Relaxed structures from a DFT study of HCN adsorbed on Pt(111)

They can include metastable forms and reference structures, such as a clean host or a free molecule. Learned potentials proposed many of the starting structures, and made any amorphous part.

A slab (CHNPt76), relaxed in rev-vdW-DF2 with the first 38 atoms held:
79
Lattice="12.1874 0 0 -6.0937 10.5546 0 0 0 22.5" pbc="T T F"
Pt 0 0 6
Pt 4.811 0.555 6
Pt 9.622 1.111 6
Pt 2.245 1.667 6
Pt 7.056 2.222 6
Pt -0.321 2.777 6
Pt 4.49 3.333 6
Pt 9.301 3.889 6
Pt 1.924 4.444 6
Pt 6.735 5 6
Pt -0.641 5.555 6
Pt 4.169 6.111 6
Pt -3.207 6.666 6
Pt 1.604 7.222 6
Pt 6.414 7.777 6
Pt -0.962 8.333 6
Pt 3.849 8.888 6
Pt -3.528 9.444 6
Pt 1.283 9.999 6
Pt 3.207 0.37 8.283
Pt 8.018 0.926 8.283
Pt 0.641 1.481 8.283
Pt 5.452 2.037 8.283
Pt 10.263 2.592 8.283
Pt 2.886 3.148 8.283
Pt 7.697 3.703 8.283
Pt 0.321 4.259 8.283
Pt 5.132 4.814 8.283
Pt -2.245 5.37 8.283
Pt 2.566 5.925 8.283
Pt 7.377 6.481 8.283
Pt 0 7.036 8.283
Pt 4.811 7.592 8.283
Pt -2.566 8.147 8.283
Pt 2.245 8.703 8.283
Pt -5.132 9.258 8.283
Pt -0.321 9.814 8.283
Pt 4.49 10.369 8.283
Pt 6.414 0.731 10.534
Pt 3.853 1.847 10.532
Pt 8.674 2.395 10.537
Pt 1.281 2.963 10.532
Pt 6.101 3.51 10.536
Pt -1.279 4.062 10.537
Pt 3.53 4.628 10.54
Pt 8.344 5.179 10.537
Pt 0.962 5.742 10.537
Pt 5.779 6.292 10.528
Pt -1.604 6.848 10.54
Pt 3.214 7.408 10.538
Pt 0.634 8.519 10.535
Pt 2.892 10.18 10.542
Pt 1.602 0.177 10.566
Pt 11.25 1.269 10.583
Pt -4.16 7.972 10.565
Pt 5.464 9.085 10.565
Pt -1.962 9.623 10.597
Pt 4.843 0.57 12.829
Pt 9.623 1.115 12.843
Pt 2.269 1.711 12.792
Pt 7.072 2.225 12.831
Pt -0.316 2.797 12.837
Pt 4.509 3.34 12.83
Pt 9.311 3.88 12.836
Pt 1.931 4.458 12.832
Pt 6.745 4.987 12.83
Pt -0.635 5.559 12.834
Pt 4.167 6.111 12.832
Pt -3.196 6.642 12.829
Pt 1.608 7.222 12.831
Pt 6.403 7.73 12.8
Pt -0.935 8.322 12.835
Pt 3.844 8.881 12.836
Pt 1.295 10.001 12.833
Pt 12.173 0.014 12.99
Pt -3.495 9.443 12.985
C -5.346 10.22 14.842
N -4.204 9.724 14.861
H -5.954 10.479 15.721

A slab (CHNPt76), relaxed in rev-vdW-DF2 with the first 38 atoms held:
79
Lattice="12.1874 0 0 -6.0937 10.5546 0 0 0 22.5" pbc="T T F"
Pt 0 0 6
Pt 4.811 0.555 6
Pt 9.622 1.111 6
Pt 2.245 1.667 6
Pt 7.056 2.222 6
Pt -0.321 2.777 6
Pt 4.49 3.333 6
Pt 9.301 3.889 6
Pt 1.924 4.444 6
Pt 6.735 5 6
Pt -0.641 5.555 6
Pt 4.169 6.111 6
Pt -3.207 6.666 6
Pt 1.604 7.222 6
Pt 6.414 7.777 6
Pt -0.962 8.333 6
Pt 3.849 8.888 6
Pt -3.528 9.444 6
Pt 1.283 9.999 6
Pt 3.207 0.37 8.283
Pt 8.018 0.926 8.283
Pt 0.641 1.481 8.283
Pt 5.452 2.037 8.283
Pt 10.263 2.592 8.283
Pt 2.886 3.148 8.283
Pt 7.697 3.703 8.283
Pt 0.321 4.259 8.283
Pt 5.132 4.814 8.283
Pt -2.245 5.37 8.283
Pt 2.566 5.925 8.283
Pt 7.377 6.481 8.283
Pt 0 7.036 8.283
Pt 4.811 7.592 8.283
Pt -2.566 8.147 8.283
Pt 2.245 8.703 8.283
Pt -5.132 9.258 8.283
Pt -0.321 9.814 8.283
Pt 4.49 10.369 8.283
Pt 1.632 0.19 10.537
Pt 6.433 0.73 10.531
Pt 11.246 1.295 10.534
Pt 8.682 2.406 10.529
Pt 1.306 2.962 10.539
Pt -1.27 4.074 10.536
Pt 0.981 5.733 10.541
Pt -1.592 6.838 10.534
Pt -4.149 7.957 10.531
Pt 0.669 8.503 10.533
Pt 5.469 9.069 10.531
Pt -1.905 9.626 10.527
Pt 2.906 10.173 10.533
Pt 3.885 1.881 10.588
Pt 6.102 3.521 10.57
Pt 3.551 4.627 10.567
Pt 8.312 5.175 10.607
Pt 5.78 6.284 10.574
Pt 3.238 7.379 10.569
Pt 0.045 0.013 12.83
Pt 4.865 0.502 12.831
Pt 9.683 1.105 12.834
Pt 2.27 1.653 12.839
Pt 7.146 2.16 12.794
Pt -0.272 2.773 12.833
Pt 9.394 3.864 12.845
Pt 1.946 4.441 12.829
Pt -0.595 5.559 12.839
Pt -3.127 6.687 12.842
Pt 1.626 7.23 12.845
Pt 6.487 7.835 12.802
Pt -0.911 8.325 12.829
Pt 3.89 8.921 12.836
Pt -3.471 9.447 12.832
Pt 1.334 9.98 12.835
Pt 4.513 3.236 12.927
Pt 4.164 6.194 12.922
Pt 6.887 5 12.952
N 5.408 4.167 14.475
C 5.236 5.457 14.452
H 5.469 6.087 15.324

A slab (CHNPt76), relaxed in rev-vdW-DF2 with the first 38 atoms held:
79
Lattice="12.1874 0 0 -6.0937 10.5546 0 0 0 22.5" pbc="T T F"
Pt 0 0 6
Pt 4.811 0.555 6
Pt 9.622 1.111 6
Pt 2.245 1.667 6
Pt 7.056 2.222 6
Pt -0.321 2.777 6
Pt 4.49 3.333 6
Pt 9.301 3.889 6
Pt 1.924 4.444 6
Pt 6.735 5 6
Pt -0.641 5.555 6
Pt 4.169 6.111 6
Pt -3.207 6.666 6
Pt 1.604 7.222 6
Pt 6.414 7.777 6
Pt -0.962 8.333 6
Pt 3.849 8.888 6
Pt -3.528 9.444 6
Pt 1.283 9.999 6
Pt 3.207 0.37 8.283
Pt 8.018 0.926 8.283
Pt 0.641 1.481 8.283
Pt 5.452 2.037 8.283
Pt 10.263 2.592 8.283
Pt 2.886 3.148 8.283
Pt 7.697 3.703 8.283
Pt 0.321 4.259 8.283
Pt 5.132 4.814 8.283
Pt -2.245 5.37 8.283
Pt 2.566 5.925 8.283
Pt 7.377 6.481 8.283
Pt 0 7.036 8.283
Pt 4.811 7.592 8.283
Pt -2.566 8.147 8.283
Pt 2.245 8.703 8.283
Pt -5.132 9.258 8.283
Pt -0.321 9.814 8.283
Pt 4.49 10.369 8.283
Pt 6.409 0.753 10.527
Pt 3.85 1.867 10.53
Pt 8.67 2.418 10.535
Pt 1.274 2.979 10.529
Pt 6.096 3.541 10.534
Pt -1.287 4.078 10.537
Pt 3.527 4.65 10.533
Pt 8.34 5.197 10.54
Pt 0.952 5.758 10.534
Pt -1.612 6.867 10.537
Pt 3.204 7.421 10.533
Pt 0.626 8.537 10.534
Pt 2.885 10.202 10.531
Pt 1.601 0.186 10.57
Pt 11.252 1.272 10.607
Pt 5.784 6.331 10.568
Pt -4.175 7.978 10.568
Pt 5.464 9.081 10.572
Pt -1.965 9.64 10.588
Pt 4.845 0.628 12.834
Pt 9.581 1.173 12.845
Pt 2.267 1.781 12.792
Pt 7.056 2.266 12.829
Pt -0.331 2.874 12.847
Pt 4.496 3.387 12.829
Pt 9.295 3.93 12.842
Pt 1.912 4.51 12.833
Pt 6.734 5.016 12.838
Pt -0.647 5.607 12.836
Pt 4.139 6.136 12.833
Pt -3.197 6.686 12.828
Pt 1.586 7.264 12.829
Pt -0.944 8.366 12.84
Pt 3.784 8.927 12.803
Pt 1.269 10.051 12.833
Pt 6.366 7.734 12.922
Pt -3.441 9.515 12.929
Pt -0.06 0.136 12.954
C 6.46 9.035 14.448
N -4.699 9.833 14.475
H 5.798 8.919 15.32
